Calculated properties

Within ωB97M-V/SMD//B3LYP-D4, the second transition state in the aqueous cleavage of the Si-Si bond of Si(SiH3)3-SiH3 (a cluster model of silicon) by HF (3 further explicit waters, etchant at 1 mol/L, associative path; at this point: Si-Si breaks and 2 H transfers) is found to have a WBI(Si–Si_leaving) of 0.05, an IAO charge on the central Si atom of 0.53 e and an intrinsic atomic orbital (IAO) charge of the departing silicon of -0.21 e.

Within ωB97M-V/SMD//B3LYP-D4, the third transition state in the aqueous cleavage of the Si-Si bond of Si(OSiH3)3-SiH3 (a cluster model of silicon under its native oxide) by water (3 further explicit waters, in pure water, associative path; at this point: Si-Si breaks and H transfer) is found to have a WBI(Si–Si_leaving) of 0.20, an IAO charge on the central Si atom of 1.88 e and an intrinsic atomic orbital (IAO) charge of the departing silicon of -0.23 e.

Within ωB97M-V/SMD//B3LYP-D4, the second intermediate in the aqueous cleavage of the Si-Si bond of SiF3-SiH3 (a cluster model of silicon) by HF2⁻ (3 further explicit waters, etchant at 1 mol/L, associative path; at this point: adduct) is found to have a WBI(Si–Si_leaving) of 0.81, an IAO charge on the central Si atom of 1.71 e and an intrinsic atomic orbital (IAO) charge of the departing silicon of 0.18 e.

Within ωB97M-V/SMD//B3LYP-D4, the first transition state in the aqueous cleavage of the Si-Si bond of Si(SiH3)(OH)F-SiH3 (a cluster model of silicon) by HF (3 further explicit waters, etchant at 1 mol/L, associative path; at this point: Si-F forms and 2 H transfers) is found to have a WBI(Si–Si_leaving) of 0.93, an IAO charge on the central Si atom of 1.13 e, an intrinsic atomic orbital (IAO) charge of the departing silicon of 0.33 e and a WBI(Si–F, forming) of 0.17.

Within ωB97M-V/SMD//B3LYP-D4, the first intermediate in the aqueous oxidation of the Si-Si bond of Si(OH)3-SiH3 (a cluster model of silicon) by H2O2 with HCl (3 further explicit waters, etchant at 1 mol/L, its parts already together, multistep oxidation; at this point: adduct) is found to have a WBI(Si–Si_leaving) of 0.90, an IAO charge on the central Si atom of 1.50 e and an intrinsic atomic orbital (IAO) charge of the departing silicon of 0.31 e.

the second transition state in the aqueous cleavage of the Si-Si bond of SiH(OH)-SiH2 in the ring SiH(OH)(SiH2)3 (a cluster model of amorphous silicon) by HF2⁻ (3 further explicit waters, etchant at 1 mol/L, associative path; at this point: Si-Si breaks) was studied in ωB97M-V/SMD//B3LYP-D4, where its WBI(Si–Si_leaving) equals 0.35, its IAO charge on the central Si atom equals 1.13 e and its intrinsic atomic orbital (IAO) charge of the departing silicon equals -0.26 e.

the transition state in the aqueous oxidation of the Si-Si bond of Si(SiH3)(OH)2-SiH3 (a cluster model of silicon) by H2SO5 (3 further explicit waters, etchant at 1 mol/L, its parts already together, one-step oxidation; at this point: 2 Si-O bonds form, Si-Si breaks, O-O breaks and H transfer) was studied in ωB97M-V/SMD//B3LYP-D4, where its WBI(Si–Si_leaving) equals 0.71, its IAO charge on the central Si atom equals 1.11 e, its intrinsic atomic orbital (IAO) charge of the departing silicon equals 0.44 e and its WBI(Si–O, forming) equals 0.11.

the second transition state in the aqueous cleavage of the Si-Si bond of Si(OH)F2-SiH3 (a cluster model of silicon) by F⁻ (3 further explicit waters, etchant at 1 mol/L, associative path; at this point: Si-Si breaks) was studied in ωB97M-V/SMD//B3LYP-D4, where its WBI(Si–Si_leaving) equals 0.17, its IAO charge on the central Si atom equals 2.04 e and its intrinsic atomic orbital (IAO) charge of the departing silicon equals -0.28 e.

Within ωB97M-V/SMD//B3LYP-D4, the intermediate in the aqueous cleavage of the Si-Si bond of Si(SiH3)3-SiH3 (a cluster model of silicon) by HF (3 further explicit waters, etchant at 1 mol/L, associative path; at this point: adduct) is found to have a WBI(Si–Si_leaving) of 0.66, an IAO charge on the central Si atom of 0.31 e, an intrinsic atomic orbital (IAO) charge of the departing silicon of 0.11 e and a Wiberg bond order of the new Si–F bond of 0.33.

Within ωB97M-V/SMD//B3LYP-D4, the first transition state in the aqueous cleavage of the Si-Si bond of Si(OH)3-SiH3 (a cluster model of silicon) by HF with H3O⁺ (3 further explicit waters, etchant at 1 mol/L, its parts already together, associative path; at this point: Si-F forms and H transfer) is found to have a WBI(Si–Si_leaving) of 0.91, an IAO charge on the central Si atom of 1.51 e, an intrinsic atomic orbital (IAO) charge of the departing silicon of 0.33 e and a WBI(Si–F, forming) of 0.24.

the second transition state in the aqueous cleavage of the Si-Si bond of SiF2-Si on an edge of a ten-atom cage cut from silicon and capped with H, as on a (100) face (a cluster model of silicon) by water (3 further explicit waters, in pure water, associative path; at this point: Si-Si breaks) was studied in ωB97M-V/SMD//B3LYP-D4, where its WBI(Si–Si_leaving) equals 0.15, its IAO charge on the central Si atom equals 1.60 e and its intrinsic atomic orbital (IAO) charge of the departing silicon equals -0.42 e.

Within ωB97M-V/SMD//B3LYP-D4, aqueous Si(OH)2-Si on an edge of a ten-atom cage cut from silicon and capped with H, as on a (100) face (before the bond indicated by the dash is attacked) is found to have a WBI(Si–Si_leaving) of 0.90, an IAO charge on the central Si atom of 1.12 e, an intrinsic atomic orbital (IAO) charge of the departing silicon of -0.06 e, an E_HOMO of -8.979 eV and a LUMO energy level (E_LUMO, potentially a diffuse state) of 0.361 eV.